r²SCAN run on SnGe2Si3N8 [Imm2] finished: a-axis lattice constant = 5.730 Å, lattice parameter b = 5.773 Å, length of lattice vector c = 8.137 Å